Computed values

compound	space group	case	theory	remark	result
wurtzite ZnO	-	antimony on the zinc site (Sb_Zn)	r2SCAN with HSE06 band edges	such peaks were too low in GaN	emission peak if radiative (hole capture at charge +1) 0.68 eV
low quartz (SiO2)	-	palladium on the silicon site (Pd_Si)	r2SCAN with HSE06 band edges	such peaks were too low in GaN	emission peak if radiative (electron capture at charge 0) 3.71 eV
PbZrO3	Pbam	cadmium on the lead site (Cd_Pb), 4h Wyckoff site, 8 O neighbours, mean distance 2.73 Å	r2SCAN with HSE06 band edges	may be too deep; such peaks were too low in GaN	emission peak if radiative (hole capture at charge -2) 1.83 eV
HfZrO4	P2_1	copper on the zirconium site (Cu_Zr), alloy with an ordered atomic arrangement	r2SCAN with HSE06 band edges	such peaks were too low in GaN; this method missed its lab check on levels	emission peak if radiative (hole capture at charge -3) 2.22 eV
3C-SiC	-	substitutional Mn on the C site	r2SCAN with HSE06 band edges	such peaks were too low in GaN; this method missed its lab check on levels	emission peak if radiative (hole capture at charge +1) 0.76 eV
BN	F-43m	Mo on B's site	r2SCAN with HSE06 band edges	such peaks were too low in GaN	emission peak if radiative (hole capture at charge 0) 3.53 eV
rhombohedral MoS2	-	titanium on the molybdenum site (Ti_Mo)	r2SCAN+rVV10 with HSE06 band edges	such peaks were too low in GaN; this method missed its lab check on levels	emission peak if radiative (hole capture at charge -2) 0.74 eV
ferroelectric LiNbO3	-	hydrogen interstitial (H_i)	r2SCAN with HSE06 band edges + a polaron self-interaction correction	a lower state may be missing; a charge may not be stable; such peaks were too low in GaN; not checked against measurements	emission peak if radiative (hole capture at charge 0) 3.65 eV
GeSi3	P-4m2	strontium on the silicon site (Sr_Si), ordered alloy, Wyckoff position 2g with 2 Si and 2 Ge neighbors at an average distance of 2.38 Å	r2SCAN with HSE06 band edges	a charge may not be stable; such peaks were too low in GaN; this method missed its lab check on levels	emission peak if radiative (hole capture at charge -1) 0.64 eV
HfO2	Pca21	vanadium (V, which isn't a vacancy) on Hf's site	r2SCAN with HSE06 band edges	such peaks were too low in GaN; this method missed its lab check on levels	emission peak if radiative (electron capture at charge 0) 2.07 eV
Ta3N5	Cmcm	titanium interstitial (Ti_i)	r2SCAN with HSE06 band edges	a lower state may be missing; a charge may not be stable; such peaks were too low in GaN	emission peak if radiative (hole capture at charge +3) 0.89 eV
2H-WSe2	-	zinc interstitial (Zn_i)	r2SCAN+rVV10 with HSE06 band edges	a lower state may be missing; such peaks were too low in GaN	emission peak if radiative (hole capture at charge 0) 0.77 eV
tetragonal PbTiO3	P4mm	C on O's site, on the 2c site with 2 Ti neighbours at a mean 1.97 Å	r2SCAN with HSE06 band edges	such peaks were too low in GaN	emission peak if radiative (electron capture at charge -1) 0.81 eV
rutile GeO2	P4_2/mnm	gallium on the germanium site (Ga_Ge)	r2SCAN with HSE06 band edges + a polaron self-interaction correction	such peaks were too low in GaN; this method missed its lab check on levels	emission peak if radiative (electron capture at charge 0) 2.07 eV
alpha-Si3N4	P31c	interstitial Fe	r2SCAN with HSE06 band edges	a lower state may be missing; such peaks were too low in GaN	emission peak if radiative (electron capture at charge +2) 3.69 eV
zinc-blende GaSb	F-43m	W on Ga's site	r2SCAN+rVV10 with HSE06 band edges	an unsure finite-size correction; such peaks were too low in GaN	emission peak if radiative (hole capture at charge 0) 0.32 eV
Si2ON2	Cmc21	Re on Si's site	r2SCAN with HSE06 band edges	such peaks were too low in GaN	emission peak if radiative (electron capture at charge +1) 3.01 eV
B3 AlSb	-	titanium interstitial (Ti_i)	r2SCAN+rVV10 with HSE06 band edges	a lower state may be missing; a charge may not be stable; such peaks were too low in GaN	emission peak if radiative (electron capture at charge +2) 1.43 eV
2H-WS2	-	lanthanum on the tungsten site (La_W)	r2SCAN+rVV10 with HSE06 band edges	the carriers may be the host's own; not converged with the cell's size; such peaks were too low in GaN; this method missed its lab check on levels	emission peak if radiative (electron capture at charge 0) 1.14 eV
YAG (Y3Al5O12)	Ia-3d	interstitial Si	r2SCAN with HSE06 band edges	a lower state may be missing; an unsure finite-size correction; such peaks were too low in GaN	emission peak if radiative (hole capture at charge +2) 1.93 eV
ceria (CeO2)	Fm-3m	hydrogen interstitial (H_i)	r2SCAN with HSE06 band edges + a polaron self-interaction correction	a charge may not be stable; such peaks were too low in GaN; not checked against measurements	emission peak if radiative (hole capture at charge 0) 2.60 eV
zinc-blende GaAs	F-43m	boron interstitial (B_i)	r2SCAN with HSE06 band edges	a lower state may be missing; a charge may not be stable; such peaks were too low in GaN	emission peak if radiative (hole capture at charge 0) 0.44 eV
ferroelectric LiTaO3	R3c	As on O's site	r2SCAN with HSE06 band edges	such peaks were too low in GaN; this method missed its lab check on levels	emission peak if radiative (hole capture at charge -1) 2.81 eV
zinc-blende AlAs	-	cobalt on the aluminum site (Co_Al)	r2SCAN with HSE06 band edges	such peaks were too low in GaN; this method missed its lab check on levels	emission peak if radiative (electron capture at charge 0) 1.29 eV
zinc-blende ZnTe	-	boron on the tellurium site (B_Te)	r2SCAN+rVV10 with HSE06 band edges	such peaks were too low in GaN	emission peak if radiative (electron capture at charge -1) 1.17 eV
ScAl7N8	Cm	H on N's site, an ordered alloy, on the 4b site with 3 Al + 1 Sc neighbours at a mean 1.91 Å	r2SCAN with HSE06 band edges	such peaks were too low in GaN	emission peak if radiative (hole capture at charge +1) 1.68 eV
alpha-Al2O3	R-3c	Ge on Al's site	r2SCAN with HSE06 band edges	such peaks were too low in GaN; this method missed its lab check on levels	emission peak if radiative (hole capture at charge -1) 3.92 eV
hexagonal GaN	-	nickel interstitial (Ni_i)	r2SCAN with HSE06 band edges	a lower state may be missing; such peaks were too low in GaN	emission peak if radiative (electron capture at charge +2) 1.07 eV
ZnInGaO4	R3m	iron on the gallium site (Fe_Ga)	r2SCAN with HSE06 band edges	such peaks were too low in GaN; this method missed its lab check on levels	emission peak if radiative (electron capture at charge +1) 0.79 eV
zinc-blende GeSi	F-43m	tantalum on the germanium site (Ta_Ge)	r2SCAN with HSE06 band edges	such peaks were too low in GaN	emission peak if radiative (hole capture at charge -1) 0.47 eV
InAl7N8	Cm	beryllium on the indium site (Be_In), alloy with an ordered atomic arrangement	r2SCAN with HSE06 band edges + a polaron self-interaction correction	such peaks were too low in GaN; this method missed its lab check on levels	emission peak if radiative (electron capture at charge 0) 2.14 eV
hexagonal CdSe	-	titanium on the cadmium site (Ti_Cd)	r2SCAN+rVV10 with HSE06 band edges	such peaks were too low in GaN; this method missed its lab check on levels	emission peak if radiative (electron capture at charge +2) 0.50 eV